Within RPBE, AlGaAg₂O₄ (space group C2/m) (remark: doubtful: the gap is so narrow that the bands may be inverted) is found to have a directional harmonic mean hole mass ⟨1/m_h*⟩⁻¹ of 1.176 m_0.